r2SCAN+rVV10 gives a surface Zr atom (bonded to 6 O, and to F of the adsorbate; 1.7 Å below the adsorbate-free surface's top heavy atom) beside reacted HF (split into F (on Zr) and H (on O)) on hydroxylated m-ZrO2(-111) at a bridging OH coverage of 4.5 nm⁻² (coverage 0.75 × 10¹⁴ cm⁻²) (remark: other products may be lower) a shortest bond length Zr-O of 2.09 Å, a longest bond length Zr-O of 2.32 Å and a bond length Zr-F (to the adsorbate) of 2.03 Å.